First-principles data

According to r2SCAN on HSE06 geometries, an Au_Ga center in GaAs (charge 0, spin 1, about C3v symmetry, nucleus: As with 4 Ga at 2.45 to 2.47 Å, 6.19 Å from the atom with the most spin, mean of 6 alike) (remark: the ground state is unsure; sensitive to the k-mesh; the isotropic part lacks core polarization; in a test radical the isotropic part was over 25% off the all-electron value) has a ⁷⁵As isotropic hfcc of 14.0 MHz and a ⁷⁵As anisotropic hyperfine constant b (A∥ = a + 2b) of 8.33 MHz.